Calculated properties

Compound & Case & Method & Remark & Minimum energy thermochemically required for the reaction at 0 K [eV] \\
\hline
gas-phase ion-pair formation e⁻ + SnH3(OiPr) → SnH2(OiPr)⁺ + H⁻ + e⁻ & - & B2GP-PLYP-D3(BJ)//ωB97X-D3(BJ) & not checked against measurements & 9.61 \\
reaction GaF$_2$(OH)(g) + e⁻ → GaF$_2$⁻(g) + OH(g) & - & ωB97M-V//ωB97X-D3(BJ) & not checked against measurements & 1.24 \\
the gas-phase dissociative electron attachment e⁻ + WHF3 → WHF2 + F⁻ & - & ωB97M-V//ωB97X-D3(BJ) & not checked against measurements; a ground state's spin is unsure & 2.27 \\
the gas-phase dissociative electron attachment e⁻ + PEt2 → PEt + C2H5⁻ & - & PBE0-D3(BJ)//ωB97X-D3(BJ) & not checked against measurements & 3.13 \\
gas-phase dissociative ionization e⁻ + AcOEt → OEt + CH3CO⁺ + 2 e⁻ & parent molecule: ethyl acetate & B2GP-PLYP-D3(BJ)//ωB97X-D3(BJ) & this method's mean absolute error is over its lab check's limit; a structure keeps a stray imaginary mode & 11.07 \\
the gas-phase dissociative ionization e⁻ + TaF5(AsH3) → TaF5⁺ + AsH3 + 2 e⁻ & - & ωB97M-V//ωB97X-D3(BJ) & not checked against measurements & 13.80 \\
gas-phase dissociative electron attachment e⁻ + InH(NMe2) → In(NMe2) + H⁻ & - & B2GP-PLYP-D3(BJ)//ωB97X-D3(BJ) & not checked against measurements & 0.42 \\
the gas-phase dissociative electron attachment e⁻ + ZnH(NH2) → ZnH⁻ + NH2 & - & PBE0-D3(BJ)//ωB97X-D3(BJ) & not checked against measurements & 2.71 \\
OH⁻ + RuO fragmentation channel in DEA to gaseous RuO(OH) & - & r2SCAN-D4//ωB97X-D3(BJ) & not checked against measurements; a ground state's spin is unsure & 1.93 \\
the gas-phase dissociative electron attachment e⁻ + Sn(O2CH)2 → Sn(O2CH)⁻ (rearranged) + O2CH & - & r2SCAN-D4//ωB97X-D3(BJ) & not checked against measurements & 2.96 \\
the gas-phase dissociative ionization e⁻ + ZrCl(OH)2 → Zr(OH)2 + Cl⁺ + 2 e⁻ & - & ωB97M-V//ωB97X-D3(BJ) & not checked against measurements; a ground state's spin is unsure & 18.50 \\
the gas-phase dissociative electron attachment e⁻ + Mo(NMe2) → Mo + NMe2⁻ & - & r2SCAN-D4//ωB97X-D3(BJ) & not checked against measurements & 1.66 \\